lanthanum metaborate (R3, rhombohedral) was studied in DFT-HSE06, where its total magnetic moment per atom equals 0.00 μ_B/atom.
Within DFT-r2SCAN, Rb2InGaH4 (Amm2) is found to have a total magnetic moment per atom of 0.00 μ_B/atom.
Within r2SCAN+rVV10, LiH2PO4·H2O (P1) is found to have a total magnetic moment per atom of 0.00 μ_B/atom.
Cs₂AuClF₈ (Immm, orthorhombic) was studied in DFT-r2SCAN, where its total magnetic moment per atom equals 0.00 μ_B/atom.
RbAgO (I4/mmm, tetragonal) was studied in DFT-PBE, where its total magnetic moment per atom equals 0.00 μ_B/atom.
LiBa₄Bi₃O₁₂ (Im3̄m, cubic) was studied in DFT-r2SCAN, where its total magnetic moment per atom equals 0.00 μ_B/atom.
Within r2SCAN+U, Ba₂CeTaO₆ (C2/m, monoclinic) (remark: the magnetic order is undecided) is found to have a total magnetic moment per atom of 0.10 μ_B/atom.
MgRh2O6 (P42/mnm) was studied in DFT-r2SCAN, where its total magnetic moment per atom equals 0.00 μ_B/atom.